DFT results

tetragonal strontium titanate (I4/mcm, no. 140), Pd_Ti, charge -1, spin 1/2, about C1 symmetry, nucleus: Ti with 6 O at 1.80 to 2.06 Å, 3.91 Å from the atom with the most spin by DD-PBE0 on HSE06 geometries (remark: hardly checked against measurements for such a metal; some of the distortion may be the host's own) => ⁴⁷Ti isotropic hyperfine coupling constant -9.93 MHz, dipolar hyperfine constant T for ⁴⁷Ti (A∥ = a_iso + 2T) -1.62 MHz
AlH(CH3)2 adsorbate on Al-terminated Al3Ti(110) bearing 10.0 Cl atoms nm⁻², simulation cell of 1.4 nm² in the surface plane by rev-vdW-DF2 (remark: this method missed its lab check on clean surfaces; the surface itself rearranges; an adsorbed state may be short-lived; the layer has a lower arrangement that the search missed; may include a further rebuilding of the surface) => Ead (negative = bound) -1.37 eV
ordered Mg0.5Zn0.5Se (P-4m2, no. 115), C_Mg, ordered alloy by DD-RSH-CAM => distance between C and its nearest neighbor Se in the -2 charge state 1.81 angstrom, distance of the C atom from the lattice site, charge -2 3.01 angstrom
1L Ga2SeTe2 (α-In2Se3 prototype, bottom→top Se-Ga-Te-Ga-Te), reversed form, fourfold metal above, in the cell of the polar form with fourfold metal below by LDA (remark: not checked against measurements; the gap closes away from the polar form, so it's sensitive to the k-mesh) => relative energy with respect to the polar structure 65.70 meV per 5-atom cell